Calculated properties

Task: estimate the r2SCAN+rVV10 result for Pmn21 WTe2(001) on P63mc BeO(10-10).
Answer: minimum atom–atom distance between film and substrate 3.12 Å and dipole potential step across the interface -0.10 eV

Q: What does r2SCAN+rVV10 with HSE06 band edges give for P43212 SiO2(101) on Cmce BaSiN2(010)?
A: The VBO (SiO<sub>2</sub> relative to BaSiN<sub>2</sub>) is -3.65 eV and the CBO (SiO<sub>2</sub> relative to BaSiN<sub>2</sub>) is -0.19 eV.